First-principles data

We ran optB86b-vdW on r2SCAN geometries on dissolved Cr in RuSi (Pm-3m) (Δμ_i ≤ 0 and vacancy E_f ≥ 0 as the only bounds on the rich limits, no limits from other compounds) (remark: the same calculation in r2SCAN missed its lab check; may not be converged with the cell's size; this route is in doubt) and found that its equilibrium E_a for Ru-vacancy-assisted diffusion from the ground-state site, Ru-rich is 4.87 eV and its equilibrium activation energy for diffusion by the Ru vacancy mechanism, relative to its most stable site (Si-rich limit) is 4.26 eV.
When NiSi2 (Fm-3m) (CaF2-type, under uniaxial tensile stress along [100]) is calculated with PBEsol (remark: the same calculation in r2SCAN missed its lab check; in r2SCAN an instability sets in before the peak), the ideal tensile strength σ_ideal at the first Cauchy stress maximum is 32.3 GPa.
We ran r²SCAN on Si on B's site in h-BN (P63/mmc) (net spin 0 μB at charge +1 and 1 μB at charge 0) (remark: one vibration describes it poorly; from an extrapolated curve; such values missed their lab check) and found that its Huang–Rhys factor S for relaxation in charge state 0 from the geometry of charge state +1 is 83.
We ran TASK on r2SCAN geometries on InN (P63mc) with Ge on 1.39% of the In sites (4.5×10²⁰ cm⁻³) (periodic array of neutral dopants, at the undoped r2SCAN lattice, no spin-orbit coupling) (remark: the same calculation in HSE06 missed its lab check) and found that its rigid-band blue shift of the absorption edge of the undoped host at the same electron density is 1.279 eV, its optical effective mass for the same electron doping modeled by a rigid Fermi-level shift in the undoped host is 0.308 m0 and its unscreened ħω_p (undoped host, rigid bands, same electron concentration) is 1.41 eV.
We ran DD-r2SCAN on Fe on Si's site in 3C-SiC (F-43m) (net spin 2 μB at charge +2 and 1 μB at charge +1) (remark: the spin is unsure) and found that its mass-weighted structural difference ΔQ = (Σ m_i ΔR_i²)^½ between charge states +2 and +1 is 0.47 amu^½ Å and its peak atomic displacement for the +2/+1 charge-state pair is 0.03 angstrom.
We ran r2SCAN+rVV10 on WCl5 adsorbed on fluorinated β-Ga2O3(010), with 2.9 terminal F and 8.7 bridging F per nm² (coverage 0.73 per nm², intact) (remark: the surface is metastable, as it has a lower form; at best metastable, as a reacted form is lower in r2SCAN+rVV10; a bond of the surface opens) and found that its substrate deformation energy E_def,sub is 5.20 eV, its deformation energy of the adsorbate is 2.32 eV, its adsorbate-slab interaction energy, excluding deformation energies is -9.82 eV, its E_c^nl contribution to E_ads is -0.54 eV, its ΔZPE_ads is 0.04 eV and its ω_max of the adsorbate (harmonic) is 401 cm⁻¹.
When the Cd(Si) defect in zincblende Si0.5Ge0.5 (an ordered alloy, charge -1, spin 1/2, about Cs symmetry, nucleus: Si with 4 Ge at 2.38 to 2.41 Å, 6.24 Å from the atom with the most spin) is calculated with HSE06 (remark: sensitive to the k-mesh; the isotropic part lacks core polarization), the weakest principal silicon-29 hyperfine coupling is -4.66 MHz, the median-magnitude eigenvalue of A(²⁹Si) is -4.85 MHz and the ²⁹Si A-tensor eigenvalue of greatest magnitude is -14.0 MHz.
We ran DD-PBE0 on HSE06 geometries on the (N(O) + Cu(i)) complex in corundum (Al2O3) (charge -1, spin 1/2, about C1 symmetry, nucleus: Cu with 1 N at 1.93 Å, 3 O at 2.01 to 2.29 Å and 2 Al at 2.12 to 2.25 Å, part of the defect, 2.12 Å from the atom with the most spin) (remark: not checked against measurements; this charge is never the stable one) and found that its e²Qq/h for ⁶³Cu is 57.8 MHz.
We ran LDA on PBEsol geometries on randomly placed Ar atoms on Ru sites in AlRu (Pm-3m) (6.1 defects per 100 lattice sites, i.e. 12% of the Ru sublattice) (remark: many defects may have changed form on relaxing) and found that its density of states at the Fermi level is 0.62 states/(eV atom).
We ran r2SCAN+rVV10 on CH4 on GaN(10-10) with OH on all top Ga sites and H on all top N sites, one per site (undissociated, 1.01 molecules/nm²) and found that its net QTAIM charge of the adsorbate is 0.00 e and its vacuum energy level shift on adsorption is -0.05 eV.
We ran r2SCAN+rVV10 on the band of the symmetric Hf-O stretch of OH bonded to two Hf (2 modes per cell) at the reacting site after the step O-H* + HfCl4 → O-HfCl3* + HCl on a-HfO2 with 6.7 surface OH sites per nm² (cell covering 1.2 square nanometres) (remark: such values missed their lab check in r2SCAN+rVV10; one small patch, and a learned potential made the glass; the product may have lower forms; less sure, as it couples to atoms that were held) and found that its ν̃_harm of the band's lowest-wavenumber component is 451 cm⁻¹, its maximum harmonic wavenumber among the band's modes is 478 cm⁻¹, its ω_harm for an E-field along the surface normal is 465 cm⁻¹ and its infrared absorption wavenumber (harmonic approx., in-plane field) is 458 cm⁻¹.
When TS1 for Ta–O cleavage by H3PO4 in the Ta2O5 cluster model TaO(OH)2-OTaO(OH)2 in aqueous solution (4 further explicit waters, etchant at 1 mol/L, a path on which the metal first binds the new group; at this point: Ta-O forms) is calculated with B3LYP-D4/C-PCM, the Ta-O bond distance (bond to the leaving group) is 1.910 angstrom, the modulus of the imaginary frequency ω_i is 82 cm⁻¹, the length of the partially formed Ta-O bond is 3.034 angstrom and the angle between the forming bond and the leaving-group bond is 75 deg.